Computed values

NiSi (#62), one extra P atom, having replaced one Si by kick-out, that Si pushed off its site
functional: r2SCAN
remark: another form has nearly the same energy
distance from the P defect atom to the nearest Si site of the perfect lattice: 0.25 Å